DFT results

According to DFT-HSE06, the Mo_Rh (q = 0) defect in HfZrMoRh in P4mm (32-atom cell, chemical potentials of the pure elements) (remark: doubtful: it includes the strain energy of another functional's geometry) has an E_form of 2.64 eV. According to DFT-r2SCAN, the S_Cl defect in CrFCl₂ in Immm (1-in-16 replacement) has a calculated widest gap in the density of states around EF of 1.160 eV and a calculated E_LUMO − E_HOMO of 1.160 eV. At the BEEF-vdW level, ZrTi₂Fe₃ in P4/mmm shows a calculated bandgap energy of 0.00 eV. According to DFT-r2SCAN, Mg2AlIn3Te8 in C2 has an E_form of -0.64 eV/atom. At the DFT-HSE06 level, a (100)-oriented CaRuCuSi₂ surface in I4̄m2 (d_slab = 6.0 Å) shows a density of states N(E) averaged over approximately EF ± 0.2 eV of 0.356 states/eV per atom. At the SevenNet-0 (machine-learned potential) level, TaMoB in Cmcm shows a min. optical phonon freq. at Γ (imag. as negative) of -129.5 cm⁻¹. At the DFT-r2SCAN level, Nb₆CS₇ in P1 (intermediate defect pair) shows a calculated E_LUMO − E_HOMO of 0.000 eV. At the DFT-r2SCAN level, the Sn_Mn defect in NaMnSi₂O₆ in C2/c (1-in-4 replacement) (remark: doubtful: the cell isn't fully relaxed) shows a calculated widest gap in the density of states around EF of 1.449 eV and a calculated E_LUMO − E_HOMO of 0.204 eV. According to MACE-MPA-0 (machine-learned potential), ZnInGaSnN₄ in Pm has an E_form of -0.07 eV/atom. At the HSE06+D3(BJ) level, H substituting for O (site 2 of 4) in BiIO4 in Pca21 (1 in 16) shows a calculated widest gap in the density of states around EF of 0.942 eV and a calculated E_LUMO − E_HOMO of 0.000 eV. As measured, undoped BiIO4 (Pca21) has an optical gap of 3.17 eV (powder, indirect, hydrothermal 72 h, 52 nm crystallites, diffuse reflectance Tauc plot). According to DFT-HSE06, the Alᵢ (q = 0) defect in BaAl₂S₄ in P4/nbm (28-atom simulation cell) (remark: doubtful: two programs disagree under PBEsol) has a maximum site-projected spin moment of 0.418 Bohr magnetons. According to HISS, FrYS2 in R-3m has a calculated bandgap energy of 3.42 eV. According to DFT-PBEsol, the Al_Nb (q = 0) defect (next to 1 Al, 8 Co and 5 Nb) in NbRuCoAl in P4mm (48-atom simulation cell) (remark: not the ground state) has a density of states N(E) averaged over approximately EF ± 0.4 eV of 0.638 states/eV per atom, a degree of spin polarisation around EF of 4.47 %, a total magnetic moment per cell of 5.931 Bohr magnetons and a maximum site-projected spin moment of 1.250 Bohr magnetons. According to vdW-DF2, WTe₂ in Pmn2₁ (remark: doubtful: it includes the strain energy of another functional's geometry) has an E_form of 0.26 eV/atom. Experiment gives it a formation enthalpy of -38 kJ/mol, or -0.131 eV/atom (single crystal, 298.15 K, fluorine combustion calorimetry). According to DFT-r2SCAN, the Cᵢ (q = 0) defect in Sc₂VPt₉ in P4/mmm (24-atom simulation cell) (remark: doubtful) has a total magnetic moment per cell of 1.993 Bohr magnetons. At the DFT (LDA) level, the Mo_Rh (q = 0) defect in Zr₂MoRh in Fm3̄m (32-atom simulation cell) (remark: doubtful) shows a density of states N(E) averaged over approximately EF ± 0.4 eV of 0.886 states/eV per atom. According to LMBJ, Ti4N4SO in Cm has a CBM effective mass of 1.16 m₀. At the DSH level, the Oᵢ (q = 0) defect in Ga₅AlAs₅Sb in Pm (24-atom simulation cell) shows a calculated widest gap in the density of states around EF of 1.194 eV and a calculated E_LUMO − E_HOMO of 1.194 eV. At the DFT-HSE06 level, a (112̄0)-oriented CaMg₂AsSb surface in P3m1 (d_slab = 9.0 Å) shows a calculated bandgap energy of 1.74 eV. At the DFT-r2SCAN level, LaAu₆ in C2/c shows a density of states N(E) averaged over approximately EF ± 0.4 eV of 0.350 states/eV per atom. According to DFT-HSE06, Ti2Si5C7 in R3m (remark: doubtful: it includes the strain energy of another functional's geometry) has an E_form of -0.22 eV/atom. According to DFT-r2SCAN, a (100)-oriented PdAuAg₄ surface in C2/m (d_slab = 17.0 Å) has a mean nearest-neighbour distance of 2.817 Å, an extent of the slab's atomic coordinates along the surface normal of 15.60 Å and a shortest interatomic distance of 2.781 Å. According to optB88-vdW, a (112̄0)-oriented slab of ordered Cs₁.₅Rb₁.₅Bi (thickness of about 10 Å, with substitution of the outermost Cs by K) (remark: doubtful) has a work function Φ of 2.77 eV. At the SevenNet-l3i5+D3(BJ) (machine-learned potential) level, the V_La (q = 0) defect in LaHfNO₂ in I2₁2₁2₁ (30-atom cell, chemical potentials of the pure elements) shows an E_form of 8.97 eV. According to optB88-vdW, the Sn_Ti defect (site 2 of 2) in Zr₂Ti₄NbN₇ in R3̄m (with 25% tin) has a density of states N(E) averaged over approximately EF ± 0.4 eV of 0.326 states/eV per atom. At the DFT-HSE06 level, a (100)-oriented ZrNbNO₃ surface in P2₁ (d_slab = 14.9 Å) shows a mean nearest-neighbour distance of 1.986 Å, an extent of the slab's atomic coordinates along the surface normal of 14.24 Å and a shortest interatomic distance of 1.837 Å. At the AM05 level, the As_V defect in tetragonal VIr (1-in-16 replacement) shows a density of states N(E) averaged over approximately EF ± 0.4 eV of 0.974 states/eV per atom. At the DFT-PBEsol level, Al₂VO₅ in Cmcm shows a bulk elastic modulus of 196 GPa. At the MACE-MPA-0 (machine-learned potential) level, La2Co2B3C in P1 shows a bulk elastic modulus of 137 GPa. According to DFT-HSE06, Mg₇Sb in P6̄m2 (remark: doubtful) has a density of states N(E) averaged over approximately EF ± 0.4 eV of 0.352 states/eV per atom. At the DFT-r2SCAN level, a (101̄0)-oriented Ca₃IrIn₃Ge₂ surface in P6̄2m (d_slab = 19.0 Å) shows a calculated bandgap energy of 0.00 eV. According to LAK, a (100)-oriented ordered Ga₀.₅Al₀.₅Sb surface in Pmn2₁ (d_slab = 13.0 Å) has an electron affinity of 3.73 eV.